Simulation summary

| compound | symmetry | system | method | remark | result |
|---|---|---|---|---|---|
| NbN (niobium(III) nitride) | P6̄m2, No. 187 | Na diffusion via vacancies, replacing niobium, with a niobium-site vacancy as its partner | PBEsol on r2SCAN geometries | not checked against measurements; a structure wasn't relaxed in its final electronic state | E_b(solute–vacancy), with E_b > 0 for attraction 0.63 eV |
| TiSi2 | Cmcm | dissolved La, rich limits set by the pure elements or spontaneous vacancies, ignoring other compounds | RPBE on r2SCAN geometries | the same calculation in r2SCAN missed its lab check | Q (V_Si mechanism, equilibrium, Ti-rich, from the most stable site) 0.07 eV; equilibrium activation energy for diffusion by the Si vacancy mechanism, relative to its most stable site (Si-rich limit) 2.82 eV |
| rutile TiO2 with 2 Al for Ti and 1 O vacancy in 8 formula units | - | lowest arrangement found, (101) film clamped to the lattice of IrO2, space group P1, the ideal rutile cell's axes | r2SCAN+rVV10 | not checked against measurements; the film keeps a shear from its dopants' order; undoped rutile TiO2 comes out much too soft; includes local shifts around the defects | polarization estimated from nominal ionic charges 12.3 μC/cm2 |
| RhAl | Pm-3m | Cu on Al's site, rich limits set by the pure elements or spontaneous vacancies, ignoring other compounds | PBEsol on r2SCAN geometries | not checked against measurements | solution energy of Cu under Rh-rich conditions, relative to bulk Cu -0.77 eV; solution energy of Cu under Al-rich conditions, relative to bulk Cu 1.16 eV |